First-principles data

crystal	space group	functional	result
TiV2Mo	Immm, no. 71	DFT-r2SCAN	K0 164 GPa
Pt4Cu3Al2	P-3m1, no. 164	DFT-r2SCAN	spectral width of the hyperbolic regime 0.00 eV; average interband dielectric loss factor ε″ over the 800–2500 nm band 35
Li3Ba6I14	P3, no. 143	r2SCAN+rVV10	average net Bader charge per Li atom 0.89 e; average net Bader charge per Ba atom 1.45 e; average net Bader charge per I atom -0.82 e
KBiMnBr6	P-31c	DFT-HSE06	calculated band gap Eg 4.31 eV
Ca3BiTe	Cmce, no. 64	r2SCAN shifted to the HSE06 gap with spin–orbit coupling	refractive index in the long-wavelength limit 3.24; electronic dielectric constant 10.5; n at 589 nm 3.40; long-wavelength birefringence 0.063; Δn at 589 nm 0.551; direct-transition absorption onset at α = 1 × 10⁴ cm⁻¹ 0.86 eV
La2AgBi	P4/mmm, no. 123	r2SCAN+rVV10	average interband dielectric loss factor ε″ over the 800–2500 nm band 30
Rb3TlCr2Br9	P-3m1	DFT-HSE06	calculated band gap Eg 0.00 eV
InGa2	P6_3/mmc, no. 194	DFT-r2SCAN	g(EF) 0.40 per eV per atom